{"formula": "CdCsKSn", "sg": "Amm2", "case": "Vac_K⁰ defect, 32-atom cell", "xc": "r²SCAN", "mean outward relaxation of the nearest neighbours around the defect [Å]": -0.018, "largest host-atom relaxation distance [Å]": 0.885}
{"formula": "AlB₈Nb₂Ta", "sg": "P6/mmm", "case": "substitutional vanadium impurity at the Ta site, 1 in 4", "xc": "r²SCAN", "unit-cell edge length a [Å]": 3.044, "lattice constant c [Å]": 13.44, "⟨d_NN⟩ (dopant site, 12-fold coordination) [Å]": 2.387, "volume change per atom [%]": -0.855}
{"formula": "As₂Ga₅NP₂", "sg": "Imm2", "xc": "r²SCAN", "unit-cell edge length a [Å]": 3.787, "b-axis lattice constant [Å]": 18.97, "lattice constant c [Å]": 5.312}
{"formula": "Bi2Ge3O9", "sg": "P63/m", "case": "W substituting for Ge, 1 in 6", "xc": "HSE", "computed widest gap in the density of states around E_F [eV]": 2.941, "computed energy of the lowest unoccupied state relative to the highest occupied state [eV]": 2.941}
{"formula": "Au₂BrCs₃", "sg": "P4/mmm", "case": "(110)-oriented surface, 11.9 Å film", "xc": "HSE", "average nearest-neighbor distance ⟨d_NN⟩ [Å]": 3.720, "slab thickness d between the centres of the outermost atoms [Å]": 9.249, "shortest nearest-neighbor distance [Å]": 3.702}
{"formula": "Ba3Al2Sn2", "case": "(100) film, about 11 Å thick", "xc": "HISS", "computed energy gap [eV]": 0.00}
{"formula": "CuIn₂Sb₂", "sg": "P2₁/c", "xc": "GGA-PBEsol", "computed energy gap [eV]": 0.00}
{"formula": "AgCuNiSn", "sg": "Ama2", "case": "(010)-oriented surface, 8.9 Å film", "xc": "HSE", "remark": "doubtful", "density of states N(E) averaged over approximately E_F ± 0.2 eV [states/eV per atom]": 0.342}
{"formula": "Fe₄ScSi₂", "sg": "P4₂/mnm", "case": "Vac_Sc⁰ defect, 28-atom cell, from the pure elements", "xc": "MACE-MPA-0 (machine-learned potential)", "E_form [eV]": 3.77}
{"formula": "BaO₈Sr₃", "sg": "Immm", "xc": "RPA@r²SCAN", "remark": "doubtful: the cell and its end members may not have kept one structure", "formation energy referenced to the I4/mmm phases of BaO₂ and SrO₂ [meV per atom]": 20.53}
{"formula": "cinnabar-type HgSe", "case": "Si_Se defect, 8.33% Si", "xc": "HSE06+D3(BJ)", "computed energy of the lowest unoccupied state relative to the highest occupied state [eV]": 0.508}
{"formula": "Ca2MgPt4Si3", "sg": "P-4m2", "case": "neutral Si-on-Pt antisite (site 2 of 3), 30-atom cell", "xc": "r²SCAN", "mean outward relaxation of the nearest neighbours around the defect [Å]": 0.022, "largest host-atom relaxation distance [Å]": 0.043}